| formula | space group | case | theory | remark | result |
|---|---|---|---|---|---|
| ZrTi2N | #65 | (100) slab | RPBE | - | energy of hydrogen adsorption with the revised Perdew–Burke–Ernzerhof (RPBE) functional -1.05 eV; energy of adsorption of OH (GGA-RPBE) -2.085 eV; difference in adsorption energy (H minus OH) calculated with the RPBE functional 1.04 eV |
| Sc7Mg5 | #8 | (20-1) slab | RPBE | - | energy of hydrogen adsorption with the revised Perdew–Burke–Ernzerhof (RPBE) functional -1.00 eV |
| AlHf3N2 | #194 | (10-10) slab | RPBE | - | energy of hydrogen adsorption with the revised Perdew–Burke–Ernzerhof (RPBE) functional -0.73 eV |
| YAlSi | #63 | (130) slab | RPBE | - | energy of hydrogen adsorption with the revised Perdew–Burke–Ernzerhof (RPBE) functional -0.11 eV |
| Zr5Se4 | #87 | (110) slab | RPBE | - | energy of hydrogen adsorption with the revised Perdew–Burke–Ernzerhof (RPBE) functional -0.35 eV; energy of sulfur adsorption with the revised Perdew–Burke–Ernzerhof (RPBE) functional -1.84 eV; RPBE adsorption energy of H relative to that of S 1.49 eV |
| ordered HgTe0.2S0.8 | #156 | (11-20) slab | RPBE | relaxed again to a volume 10% larger than its try's | energy of hydrogen adsorption with the revised Perdew–Burke–Ernzerhof (RPBE) functional 0.87 eV |
| CdAlSbTe | R3m | (11-20) surface | RPBE | - | energy of hydrogen adsorption with the revised Perdew–Burke–Ernzerhof (RPBE) functional 0.45 eV |
| DyNi4As2 | #136 | - | RPBE | - | energy of hydrogen adsorption with the revised Perdew–Burke–Ernzerhof (RPBE) functional -0.57 eV |
| G-phase Ti6Ni7Al16 | - | (111) slab, slab: large | RPBE | - | energy of hydrogen adsorption with the revised Perdew–Burke–Ernzerhof (RPBE) functional -1.25 eV |
| Gd2Ni2In | #65 | (010) slab | RPBE | - | energy of hydrogen adsorption with the revised Perdew–Burke–Ernzerhof (RPBE) functional -0.66 eV; energy of oxygen adsorption with the revised Perdew–Burke–Ernzerhof (RPBE) functional -1.68 eV; RPBE adsorption energy of H relative to that of O 1.02 eV |
| Fe3Co4Al | #123 | (100) slab | RPBE | - | energy of hydrogen adsorption with the revised Perdew–Burke–Ernzerhof (RPBE) functional -0.54 eV |
| Ba3Au2 | #148 | (10-11) slab | RPBE | relaxed again to a volume 8% larger than its try's | energy of hydrogen adsorption with the revised Perdew–Burke–Ernzerhof (RPBE) functional -0.45 eV; energy of adsorption of NH2 (GGA-RPBE) -0.81 eV; difference in adsorption energy (H minus NH2) calculated with the RPBE functional 0.36 eV |